First-principles data

r2SCAN predicts that Na2S (#194) has a calculated electronic band gap of 2.5 eV. HSE06 gives La(BH4)3 (#226) a calculated electronic band gap of 6.1 eV. r2SCAN gives Ni3Zn4 (P63/m) an average Bader volume of Ni of 12.1 Å³ and an average Bader volume of Zn of 11.8 Å³. r2SCAN predicts that Nb4WMo3 (#123) has a maximum ρλ over the transport axes of 8.17 ×10⁻¹⁶ Ω m². r2SCAN predicts that CoAlAm3S7 (P63) has an average Bader volume of Co of 9.8 Å³, an average Bader volume of Al of 4.9 Å³, an average Bader volume of Am of 20.2 Å³ and an average Bader volume of S of 25.9 Å³. r2SCAN+rVV10 gives CsI5 (#63) a Cs-site V_zz of -0.41 ×10²¹ V/m², a η_Q(Cs) of 0.18, a Cs quadrupolar coupling constant C_Q (absolute value) of 0.034 MHz and a highest zero-field quadrupole resonance frequency of the Cs nuclei of 0.007 MHz. r2SCAN gives 121Sb Mössbauer spectroscopy of Ca2NiRh3Sb4 (#115) a mean IS (vs. InSb) of 1.69 mm/s. r2SCAN predicts that VCrB (Cmcm) has an imaginary part of the dielectric constant due to interband transitions at 3 eV of 23 and an imaginary part of the dielectric constant due to interband transitions at 5 eV of 11.